{"formula": "Cd2 O4 Sn1", "sg": "C2/m", "case": "(110) surface plane, 12.5 Å thick", "xc": "HSE06 hybrid DFT", "remark": "doubtful: the cells may differ in a second way, such as a distortion that only some of them made, so their differences needn't come from the stated change", "surface formation energy [J m-2]": 0.49}